Task: estimate the r²SCAN result for Mg2Au2Zn (P4/mbm).
Answer: wavelength of the dip in R(λ) 460 nm and reflectance R(λ_dip) 77 %

Q: What does r²SCAN give for In6Sn4Sr (P-6m2, hexagonal)?
A: The wavelength of the dip in R(λ) is 580 nm and the reflectance R(λ_dip) is 72 %.

Q: What does r²SCAN give for dhcp Y?
A: The wavelength of the dip in R(λ) is 460 nm and the reflectance R(λ_dip) is 49 %.

Q: What does r²SCAN give for GaN2PZr4 (P-6m2, hexagonal)?
A: The wavelength of the dip in R(λ) is 530 nm and the reflectance R(λ_dip) is 52 %.

Task: estimate the r²SCAN result for CaPd2SbH (Cmcm).
Answer: wavelength of the dip in R(λ) 550 nm and reflectance R(λ_dip) 32 %

Q: What does r²SCAN give for FeGeLaN (P4/nmm, tetragonal)?
A: The wavelength of the dip in R(λ) is 510 nm and the reflectance R(λ_dip) is 31 %.

Q: What does r²SCAN give for HfSb4Zr3 (R3, rhombohedral)?
A: The wavelength of the dip in R(λ) is 410 nm and the reflectance R(λ_dip) is 42 %.

Q: What does r²SCAN give for Ge5Si2Sr5 (C2/m, monoclinic)?
A: The wavelength of the dip in R(λ) is 560 nm and the reflectance R(λ_dip) is 38 %.